Simulation summary

r2SCAN+D4 run on BeCu2I4 (space group I-42m), (101) surface, 21.0 Å film finished: ionization potential (IP) = 5.4 eV
vdW-DF2 run on tetragonal LaPt2ZnSi (100) (space group P4/nmm), 8.4 Å thick finished: WF = 4.0 eV
DFT-HSE06 run on MnCr2TeO8 (space group Cmmm), neutral Cr vacancy, 24-atom cell, from the pure elements (remark: not the ground state; doubtful: it includes the strain energy of another functional's geometry) finished: formation enthalpy = 9.7 eV
rVV10 run on Sn3Pt2S10 (space group C2/m), sheet, 2 layers finished: cleavage energy Ecl = 0.4 J/m2
PET-MAD-S 1.6 (machine-learned potential) run on orthorhombic TiVGe (001) (space group Pnma), 8.0 Å thick finished: surface formation energy = 2.5 J/m2
r2SCAN+SOC run on orthorhombic ZrPdSb (001) (space group Pnma), 11.9 Å thick finished: electronic density of states near the Fermi level (within about 0.2 eV) = 0.598 states/eV per atom
DFT-PBEsol run on Cd2Hg2SeTe3 (space group Pmm2), neutral Te vacancy (site 2 of 2), 32-atom cell, from the pure elements finished: formation enthalpy = 2.0 eV
r2SCAN+rVV10 run on gamma′-gallium(II) selenide finished: calculated Eg^dir = 1.262 eV; vs measured: GaSe (phase not stated): smallest direct gap = 2.0 eV (single crystal, 298 K, E0 reflection peak at zone centre, same for both polarizations)
PET-OMat-S (machine-learned potential) run on tetragonal Fe13SnGe2 (space group P4/mmm) finished: formation energy per atom = 0.0 eV/atom
DFT-PBEsol run on tetragonal Ti2VSn (110) (space group P4/mmm), 7.0 Å thick finished: electronic density of states near the Fermi level (within about 0.2 eV) = 1.309 states/eV per atom
DFT-HSE06 run on monoclinic Ge2Si (001) (space group C2), H-terminated 12.1 Å slab finished: electron affinity χ = 3.5 eV
MS-PBEl run on 4H-SnS2 (space group P63mc), Pt substituting for Sn, 1 in 8 (remark: doubtful: it includes the strain energy of another functional's geometry) finished: substitutional energy = 0.0 eV